{"compound": "ordered MoSe1.6Te0.4", "space_group": "Cm", "system": "two-dimensional crystal, 2-layer stack", "method": "r2SCAN+D3(BJ)", "calculated electronic band gap [eV]": 1.25}
{"compound": "mitrofanovite Pt3Te4", "space_group": "R-3m", "system": "gallium incorporated on the platinum sublattice (next to 3 Pt and 3 Te), 1 of 12 replaced", "method": "WC", "density of states within about 0.4 eV of the Fermi energy [states/eV per atom]": 0.367}
{"compound": "Pt6Al3In5Si", "space_group": "R3", "method": "DFT-LDA", "remark": "doubtful: it includes the strain energy of another functional's geometry", "E_f [eV atom⁻¹]": -0.61}
{"compound": "MnSn4", "space_group": "Fmmm", "system": "neutral Mn interstitial, 30-atom cell, Mn-rich", "method": "HSE", "remark": "doubtful: it includes the strain energy of another functional's geometry", "ΔE_f [eV]": 0.20}